{"compound": "α-cristobalite SiO2(101) with 4.9 single silanols per nm²", "system": "reaction O-Si(OEt)3* + H2O2 → O-Si(OEt)2(OOH)* + EtOH (co-reactant's ligand exchange; following O-H* + Si(OEt)4 → O-Si(OEt)3* + EtOH; the grafted Si is bonded to one O of the surface), 1.63 nm² cell", "method": "HSE06-D3(BJ)//r2SCAN+rVV10", "remark": "not checked against measurements", "adsorption energy before reaction (negative if bound) [eV]": -0.62, "reaction energy (from the separated reactants to the separated products) [eV]": 0.49, "reaction energy (from the separated reactants to the separated products, at the best site found) [eV]": 0.16, "reaction energy (from the separated reactants to the adsorbed products, before desorption) [eV]": -0.37, "desorption energy of the gaseous product [eV]": 0.86}